{"formula": "Cs2TiI6 double perovskite", "xc": "r2SCAN", "remark": "doubtful", "static k value": 8.8}
{"formula": "SrNiSO6", "sg": "P312", "xc": "PBEsol", "remark": "doubtful", "static k value": 11.7}